DFT results

With SevenNet-l3i5 (machine-learned potential), we obtain for the (010) surface of MnFeGe (space group Pmmn) (9.4 Å film) a surface energy of 1.4 J/m².
Calculations on Hf2Se6Ta (space group R-3, rhombohedral) with rVV10 (remark: without LO-TO splitting) yield a highest zone-center phonon frequency of 221 cm⁻¹.
Calculations on Co4Cu2Nb3Ta3 (space group I4/mmm, tetragonal) with DFT (PBEsol) yield a density of states within about 0.4 eV of the Fermi level of 1.016 states/eV per atom, a highest zone-centre vibration of the computed cell of 249.4 cm⁻¹ and an energy of mixing from Ta3Co2Cu and Nb3Co2Cu in the P4/mmm structure of 1.059 meV/atom.
Calculations on the (001) In4Rh surface (space group P4/mmm, tetragonal) (6.0 Å thick layer) with TASK yield a density of states within about 0.2 eV of the Fermi level of 0.874 states/eV per atom.
Calculations on Ag15AuIn4 (space group P4/mmm, tetragonal) with r2SCAN+D3(BJ)-ATM+SOC yield a density of states within about 0.4 eV of the Fermi level of 0.292 states/eV per atom.
Calculations on F2O3Te2 (space group P-1, triclinic) with rev-vdW-DF2 yield a formation energy of -1.6 eV per atom.
Calculations on a Sn_{Al} center in AlCu2Se4Zn (space group I-42m, tetragonal) (1-in-4 replacement) with PET-OMat-S (machine-learned potential) yield a substitution energy of 1.0 eV.
With optB88-vdW, we obtain for Au substituting for Mg in MgYCu (space group Pbcm) (1 in 8) a density of states within about 0.4 eV of the Fermi level of 0.692 states/eV per atom.